formula, space group, method, result
anhydrite (calcium sulphate), -, r²SCAN, r.m.s. amplitude of vibration of calcium parallel to the a axis at 298 K 0.099 angstrom; rms vibrational amplitude of Ca in the b direction at 298 K 0.081 angstrom; rms thermal displacement of Ca atoms parallel to c at 298 K 0.083 angstrom; r.m.s. amplitude of vibration of sulfur parallel to the a axis at 298 K 0.083 angstrom; rms vibrational amplitude of S in the b direction at 298 K 0.071 angstrom; rms thermal displacement of S atoms parallel to c at 298 K 0.080 angstrom
Ba₂OBr₂, Ibam, r2SCAN+rVV10, r.m.s. amplitude of vibration of bromine parallel to the a axis at 298 K 0.163 angstrom; rms vibrational amplitude of Br in the b direction at 298 K 0.148 angstrom; rms thermal displacement of Br atoms parallel to c at 298 K 0.146 angstrom